Calculated properties

When nickel at the coincidence interface joining the (111) face of copper to the tantalum-terminated (0001) face of trigonal Ta₂N (1 solute per 0.72 nm², 13:9 surface unit cell match, twist angle 13.9°, Ta₂N strain -1.2% and -1.2%) is calculated with r2SCAN meta-GGA (remark: this method missed its lab check; an idealized interface, with no sites tried inside the Ta2N; the conductor would break within itself first), the ΔW_sep per solute atom (Rice-Wang), solute on the Cu fracture surface, negative for embrittlement is 0.28 eV and the change in work of separation per unit area (solute on the Cu fracture surface) is 0.06 J/m².

We ran HSE06 on r2SCAN geometries on a Zn atom (bonded to 4 O; 3.46 Å from the defect) at an O vacancy (charge 0; the missing O was bonded to 1 In, 1 Ga and 2 Zn; nearest metals In at 1.6 Å, Ga at 1.9 Å, Zn at 2.1 Å, Zn at 2.1 Å and Zn at 3.5 Å) in amorphous In-Ga-Zn oxide (In:Ga:Zn = 1:3:6) (remark: such values missed their lab check; a learned potential made the glass) and found that its QCC C_Q for Zn-67 is 19.0 MHz.

We ran transition-state theory on r2SCAN+rVV10 with PBEsol's prefactor on a Ru monomer at a close-packed step on Pd(100) (remark: this method missed its lab check on barriers; the adatom is metastable, as it's lower once it enters or rearranges the surface; the slab's magnetism may be an artefact) and found that its jump rate per path parallel to the step at its foot, 25 °C is 8.8 s⁻¹, its jump rate per path parallel to the step at its foot, 100 °C is 2000 s⁻¹, its jump rate per path parallel to the step at its foot, 250 °C is 950000 s⁻¹ and its jump rate per path parallel to the step at its foot, 400 °C is 2.9e+07 s⁻¹.

When the band of the antisymmetric C-H stretch of CH3 bonded to Si (5 modes per cell) at the reacting site after the step O-H* + HfCl4 → O-HfCl3* + HCl on (101) face of α-cristobalite SiO₂ bearing 2.4 –OSi(CH3)3 and 2.4 –OH groups per square nanometer (cell area 1.6 nm²) is calculated with DFT (PBEsol) (remark: such values missed their lab check in r2SCAN+rVV10; one of several forms of this termination; the product may have lower forms), the intensity-weighted harmonic frequency ΣI_iω_i/ΣI_i is 3048 cm^-1.

We ran r2SCAN+rVV10//rev-vdW-DF2 on SiH₄ adsorbed on a (110) molybdenum surface already carrying 2.3 acetylacetonate groups per square nanometer (1.75 nm² cell, acac: acetylacetonate) (remark: the same calculation in rev-vdW-DF2 missed its lab check on clean surfaces; an adsorbed state may be short-lived; it may split as it lands; the layer has a lower arrangement that the search missed; the clean surface's cell may differ in width) and found that its change in adsorption energy relative to the clean surface (positive = weaker binding) is 0.12 eV.

We ran r2SCAN meta-GGA on the 12 O atoms (those within 4 Å of the defect) at an O vacancy (charge 0; the missing O was bonded to 3 Ga; nearest metals Ga at 1.5 Å, Ga at 1.5 Å, Ga at 2.0 Å, Ga at 3.2 Å and Zn at 3.3 Å) in a-GaZnO (Ga:Zn = 5:1) (remark: not checked against measurements; a learned potential made the glass) and found that its average initial-state O 1s core-level binding energy shift relative to the same atoms in the defect-free structure is -0.27 eV.

When Se on Zn's site in zinc-blende ZnSe [F-43m] (net spin 0 μB at charge +2 and 1 μB at charge +1) is calculated with r2SCAN meta-GGA (remark: a lower electronic state was found; the carrier changes its orbital on the way; one charge would lose its carrier to a band; such barriers missed their lab check, and real ones can be far lower), the Marcus activation energy for electron capture by the defect in charge state +2 is 0.61 eV, the height of the crossing point above the initial-state minimum in the configuration coordinate diagram, hole capture at q = +1 is 0.24 eV and the Marcus-theory energy barrier to hole capture, initial charge +1 is 0.22 eV.

When the reaction Pt(CO)* → Pt* + CO* on Si-terminated PtSi(011) (axes b < a < c) precovered with 15.8 Si per nm² (1.58 nm² cell) is calculated with harmonic transition-state theory on RPBE//rev-vdW-DF2 (remark: the surface itself rearranges; the search may have missed a lower arrangement of the layer), the log10(kf/s⁻¹) at 200 °C is -2.2, the log10(kf/s⁻¹) at 300 °C is 0.6, the log10(kf/s⁻¹) at 400 °C is 2.6 and the log10 of the reverse rate constant in s⁻¹ at 300 °C, per site at unit coverages is 10.5.

When GaN in the NaCl (B1) structure containing 12.5% magnesium and 4.17% molybdenum on the metal sites (stress-free, Ga₄₀Mg₆Mo₂N₄₈ SQS supercell, one configuration) is calculated with DFT (PBEsol) (remark: not checked against measurements), the unit-cell parameter a is 4.250 Å.

We ran r2SCAN+rVV10 on rescaled rev-vdW-DF2 geometries on Ru(10-11) with one top-layer Ru atom replaced by F (F displaced from the lattice site after relaxation) (remark: the same calculation in rev-vdW-DF2 missed its lab check on pure metals) and found that its formation energy of substitutional F on the Ru site relative to HF(g) − 1/2 H₂(g) and Ru(s) is 0.05 eV and its E_segr from a like site at 4.4 Å depth to this site (negative if exothermic) is -4.36 eV.

We ran harmonic transition-state theory on rev-vdW-DF2 on the reaction CH3CH2CHC* → CH3CHCHC* + H* on Pt(111) (remark: this method missed its lab check on barriers) and found that its log10(kf/s⁻¹) at 200 °C is 5.9, its log10(kf/s⁻¹) at 300 °C is 7.2, its log10(kf/s⁻¹) at 400 °C is 8.2 and its log10 of the reverse rate constant in s⁻¹ at 300 °C, per site at unit coverages is 7.0.

When the gas-phase protolysis Zr(N(CH₃)₂)4 + CH₃OH → Zr(N(CH₃)₂)3(CH₃O) + HN(CH₃)₂ is calculated with ωB97X-D3(BJ), the first reactant's reacting Zr–N bond length is 2.05 Å, the Mayer bond order of the first reactant's reacting zirconium–nitrogen bond is 0.90, the Hirshfeld charge q_Zr in reactant 1 is 0.67 e, the R_H–O (reacting bond in reactant 2) is 0.96 Å and the Mayer bond index for the H-O bond that reacts in the second reactant is 0.98.

We ran RPBE//r2SCAN+rVV10 on the reaction F* + SiMe3* → SiMe3F (ligand's removal by a reducing agent's fragment; following SiMe3F → SiMe3* + F*; the grafted Si is bonded to one Ir of the surface) on pristine Ir(111) surface (1.02 nm² surface cell) (remark: not checked against measurements; a higher saddle may lie on the way; other bonds change too) and found that its ΔE‡_overall, largest rise from any state to a subsequent one, desorption step included is 0.66 eV.

When the SiH₂Cl₂* → SiHCl₂* + H* step on a CoSi(100) slab with Co/Si termination and 0.6 iPr-dad per nm² already adsorbed (1.56 nm² cell, iPr-dad: 1,4-diisopropyl-1,4-diazabutadiene) is calculated with optB88-vdW//rev-vdW-DF2 (remark: not checked against measurements; an adsorbed state may be short-lived), the ΔE_rxn (species adsorbed separately) is 0.04 eV.

We ran ωB97M-V/SMD//B3LYP-D4 with no outer waters on the aqueous conversion of [Pt(C2H6NO)(H2O)2]⁺ (square planar, singlet, ligand bound by 1 alcohol O and 1 amine N) to [Pt(C2H7NO)(OH)(H2O)]⁺ (square planar, singlet, ligand bound by 1 alcohol OH and 1 amine N, protonated at coordinated alcohol O) (balanced by liquid water; ligand, in any protonation state: ethanolamine) (remark: not checked against measurements) and found that its ΔG⦵ at 25 °C is 2.9 kJ/mol.

We ran r2SCAN meta-GGA on interfacial diffusion of Sn along the N-terminated Cu(111)–TiN(111) coincidence boundary (periodic interface cell with 4:3 surface cells, 30° between the lattices, TiN strain -2.4% × -2.4%) (remark: this method missed its lab check; an idealized interface) and found that its ΔE_sub of Sn relative to the most stable Sn state there is 0.12 eV and its energy of substitutional Sn paired with an Cu-site vacancy, relative to the lowest-energy Sn state there is 0.00 eV.

We ran r2SCAN meta-GGA on the N_Ge-Fᵢ associate in germanium (at the measured lattice, charge 0, C1 but nearly Cs symmetry, atom: the defect's N, with 3 Ge as neighbours) (remark: the structure may be metastable in r2SCAN) and found that its Einstein frequency along the stiffest axis (all other atoms fixed) is 557 cm^-1, its Einstein wavenumber along the intermediate principal axis (all other atoms fixed) is 531 cm^-1 and its single-atom vibrational frequency in the softest direction with all other atoms frozen is 340 cm^-1.

We ran LAK on r2SCAN geometries on an O atom (neighbours Ga at 1.85 Å (which has 4 O), Zn at 1.98 Å (4 O), Zn at 2.00 Å (3 O), Zn at 2.27 Å (5 O); 5.92 Å from the defect) at an O vacancy holding one H (charge 0; as H on metal; the missing O was bonded to 2 Ga and 1 Zn; nearest metals Ga at 1.9 Å, Ga at 2.0 Å, Zn at 3.4 Å, Ga at 3.7 Å and Ga at 3.7 Å) in a-GaZnO (Ga:Zn = 1:1) (remark: a learned potential made the glass; this form is never the stable one in HSE06) and found that its integrated s spin density within the atom's PAW sphere is 0.005 electrons and its l = 1 projected spin population in the atom's PAW augmentation sphere is 0.042 electrons.

When the etch step (*NH)2(*O)SiF + HF(g) + NH3(g) → (*NH)2SiF2 + *OH + NH3(g) (HF breaking the Si-O back bond, with NH3 as the proton's relay) on amorphous Si2N2O with 1.7 NH2, 3.4 OH and 3.4 NH per nm² (at the Si that starts bonded to F at 1.59, O at 1.64, N at 1.69 and N at 1.71 Å, whose 1.64 Å bond breaks, 1.18 nm² cell) is calculated with rev-vdW-DF2//r2SCAN+rVV10 (remark: r2SCAN+rVV10 missed its lab check on barriers; its edge-sharing tetrahedra may be unusually reactive; one patch of a glass that a learned potential made; one site of one small amorphous model; the surface is metastable, as it has a lower form), the transition-state energy relative to the separated reactants is -0.43 eV and the reverse activation barrier with respect to the adsorbed final state is 0.59 eV.

When the aqueous cleavage of the Si-N bond of Si(OSi(OH)3)(OH)2-NHSiH3 (a cluster model of nitride with silica on it) by HO2⁻ (keeping its O-O bond) (3 further explicit waters, etchant at 1 mol/L, associative path) is calculated with LC-ωPBE-D3(BJ)/SMD//B3LYP-D4 (remark: this method missed its lab check; the change with temperature is unreliable; ωB97M-V's Si-N barriers are far below those from measured etch rates), the per-bond log10 TST rate (rate in s⁻¹) for 1 M etchant at T = 80 °C is 6.7.

We ran r2SCAN molecular dynamics on the recoil ejection of O from the surface of clean monoclinic ZrO₂(-111) surface (recoil of the topmost O atom (2 O-Zr bonds to the surface) at 25° to the outward normal, random open azimuth, 1.33 nm² supercell at 0 K) (remark: not checked against measurements; a weaker kick sends it skimming sideways, and might free it in the end; from the kinematics of one elastic head-on hit from behind, so not a sputtering threshold) and found that its kinematic minimum of the He ion energy for producing the threshold recoil is 20.2 eV, its kinematic minimum of the Ne ion energy for producing the threshold recoil is 13.1 eV, its kinematic minimum of the Ar ion energy for producing the threshold recoil is 15.9 eV, its kinematic minimum of the Kr ion energy for producing the threshold recoil is 24.1 eV, its kinematic minimum of the Xe ion energy for producing the threshold recoil is 33.5 eV and its lowest primary electron energy able to impart the threshold recoil is 87.1 keV.

We ran r2SCAN+rVV10 on r2SCAN geometries on the recoil ejection of AlF from the surface of rearranged form of amorphous Al2O3 with F, then modified (O replaced by 2 F: 5.4 per nm²) (outward-normal kick to the whole AlF group incl. shared ligands, 1 Al-O, 3 Al-F and 1 F-Al bonds to the surface, Al 2.14 Å below the highest atom, 1.11 nm² cell, 0 K) (remark: not checked against measurements; a learned potential made the glass) and found that its unrelaxed removal energy of neutral AlF (all atoms fixed) is 14.00 eV.

When thermal ALD of Ti5Si3 on Si/Ti-terminated Ti5Si3(0001) from Ti(CH3CH(CH3)O)4, then Si2H6 (doses: 10 Pa for 2 s then 100 Pa for 10 s, with 5 s purges) is calculated with a mean-field microkinetic model on rev-vdW-DF2 (worse than guessing on published processes) (remark: this model missed its lab check; the model has no sink for the precursor's carbon, so any that stays limits growth; no growth of Ti5Si3, with solid SiO2 favoured; that may be false, as this functional puts deposition too far uphill), the net growth per cycle (GPC) of Si at 200 °C is 0.00 atoms/nm², the net growth per cycle (GPC) of Ti at 200 °C is 0.00 atoms/nm², the net growth per cycle (GPC) of Si at 300 °C is 0.00 atoms/nm², the net growth per cycle (GPC) of Ti at 300 °C is 0.00 atoms/nm², the net growth per cycle (GPC) of Si at 400 °C is 0.00 atoms/nm² and the net growth per cycle (GPC) of Ti at 400 °C is 0.00 atoms/nm².

When the gas-phase protolysis MoCp2Cl2 + CH3OH → Mo(CH3O)Cp2Cl + HCl is calculated with ωB97X-D3(BJ), the first reactant's reacting Mo–Cl bond length is 2.44 Å, the Mayer bond order of the first reactant's reacting molybdenum–chlorine bond is 0.91, the Hirshfeld charge q_Mo in reactant 1 is 0.50 e, the R_H–O (reacting bond in reactant 2) is 0.96 Å and the Mayer bond index for the H-O bond that reacts in the second reactant is 0.98.